DFT results

crystal  space group  system  theory  remark  V_rel (q = +1, E_F = VBM) [Å3]  relaxation volume in charge state +1 with the Fermi level at the conduction band minimum [Å3]
alpha-Al2O3  No. 167  Ge-N pair (Ge(Al)–N(O)), in its lowest form at each charge  hybrid DFT (HSE06)  not checked against measurements  3.8  12.0